We ran EAM (force field) on rhombohedral Co2NiCu in R3m, rhombohedral and found that its volume is 11.2 Å³ per atom. When a (11-20) slab of rhombohedral Cd2Zn2S3Te in R3m, rhombohedral (10.1 Å thick film) is calculated with DFT (r2SCAN), the electron affinity is 3.84 eV. We ran DFT (PBEsol) on monoclinic AgBi2S3F in P2_1/m, monoclinic and found that its volume is 20.9 Å³ per atom. We ran DFT (PBEsol) on a neutral Sr interstitial in Ba2Sr2Cu in P4/mmm (30-atom cell) (remark: doubtful: the cell, or its vacuum, may be too small for this result) and found that its density of states within about 0.4 eV of the Fermi level is 1.248 states/eV per atom. We ran PET-OMAD-S (machine-learned potential) on TaTi2NbAl4 in I4/mmm and found that its volume is 16.1 Å³ per atom. We ran GAM on the neutral vanadium vacancy (Vac_V) (14-fold site) in rhombohedral Ti4V9 in R-3m, rhombohedral (52-atom host supercell, Ti-rich regime) (remark: doubtful: it includes the strain energy of another functional's geometry) and found that its formation energy is 2.56 eV. When monoclinic ScIn2Hf4N7 in C2/m, monoclinic is calculated with DFT (PBEsol), the density of states within about 0.4 eV of the Fermi level is 0.172 states/eV per atom. When a (001) slab of tetragonal FeCo4Ni4 in I4/mmm, tetragonal (3.5 Å thick film) is calculated with DFT (PBEsol) (remark: doubtful), the density of states within about 0.2 eV of the Fermi level is 1.543 states/eV per atom and the spin polarisation near the Fermi level is -72.29 %. When triclinic Zr5ScNbRh5 in P1, triclinic (well-separated dopants) is calculated with SG4 (remark: doubtful: it includes the strain energy of another functional's geometry), the interaction energy of the pair (negative for attraction) is -0.113 eV. When triclinic Cu3AgZn2Sn2S8 in P1, triclinic is calculated with DFT (PBEsol), the volume is 20.2 Å³ per atom. When ilmenite-type NiTiO3 is calculated with DFT (PBEsol), the largest spin moment on one atom is 1.517 μB and the median energy of the optical transitions is 3.971 eV. When NiTiO3 (R-3) is measured, the ordered moment is 2.3 μB (for Ni, neutron diffraction). When an atomically thin sheet of monoclinic HfTiS2Se2 in P2/m, monoclinic (2 ML) is calculated with r2SCAN+D3(BJ), the calculated smallest direct gap is 0.225 eV. We ran DFT (PBEsol) on monoclinic Co3AlSi5 in C2/c, monoclinic (remark: without LO-TO splitting) and found that its highest zone-center phonon is 397 cm⁻¹. We ran TASK on WMoCr in P3m1 and found that its density of states within about 0.2 eV of the Fermi level is 0.495 states/eV per atom. We ran rev-vdW-DF2 on trigonal VSn2Se6 in P-31m, trigonal and found that its formation energy is -0.41 eV per atom. When a Ti substitutional on Cd (Ti_Cd) in rock-salt CdS (substituted fraction x = 1/27) is calculated with vdW-DF-C09 (remark: doubtful: it includes the strain energy of another functional's geometry), the substitution energy is -1.79 eV. We ran DFT (r2SCAN) on orthorhombic Hf5NbRu6 in Immm, orthorhombic and found that its lattice constant a is 4.553 Å, its lattice constant b is 6.430 Å and its lattice constant c is 13.65 Å. We ran r2SCAN+D3(BJ)-ATM on a (11-20) slab of rhombohedral Ag2Cu4Al in R3m, rhombohedral (4.1 Å thick film) and found that its density of states within about 0.2 eV of the Fermi level is 0.377 states/eV per atom. When triclinic Na2Ba2UO2S4 in P-1, triclinic is calculated with SCAN0, the calculated widest gap near the Fermi level is 3.605 eV and the calculated gap between filled and empty levels is 3.605 eV. We ran PBEsol+U on a (11-20) slab of rhombohedral AgCuF6 in R-3, rhombohedral (5.2 Å thick film) (remark: doubtful: it includes the strain energy of another functional's geometry) and found that its surface energy is 0.33 J/m². When a Ga substitutional on Ge (Ga_Ge) in tetragonal HfGeS in P4/nmm, tetragonal (substituted fraction x = 1/8) is calculated with DFT (LDA) (remark: doubtful: it includes the strain energy of another functional's geometry), the substitution energy is -0.20 eV. We ran MACE-MPA-0 (machine-learned potential) on Ni substituting for Ru (next to 3 La and 6 Mg) in MgLaRu in P31m (1 in 9) and found that its substitution energy is -0.52 eV. We ran DFT (PBEsol) on a Mn substitutional on Fe (Mn_Fe) (site 2 of 5) in orthorhombic Fe5Co3B8 in Pmm2, orthorhombic (10% Mn-doped) and found that its lattice constant a is 2.833 Å, its lattice constant b is 2.981 Å, its lattice constant c is 14.56 Å, its mean distance from the doped site to its 7 nearest neighbours is 2.140 Å and its change in volume per atom is 0.392 %. We ran DFT (PBEsol) on tetragonal Sn2Si3C2Ge3 in I-4m2, tetragonal and found that its density of states within about 0.2 eV of the Fermi level is 0.155 states/eV per atom, its shear modulus (Hill average) is 38.58 GPa, its Young's modulus (Hill average) is 102.1 GPa, its elastic constant C11 is 129.5 GPa, its elastic constant C12 is 86.86 GPa and its elastic constant C13 is 76.64 GPa.